Simulation summary

HSE06 run on tetragonal CsAuBr3 perovskite (I4/mmm) finished: calculated min. direct gap = 1.59 eV [experiment: optical gap = 1.6 eV (distorted perovskite, optical reflectivity)]
HSE06 run on antifluorite Li2Se (Fm-3m, #225) finished: calculated min. direct gap = 4.37 eV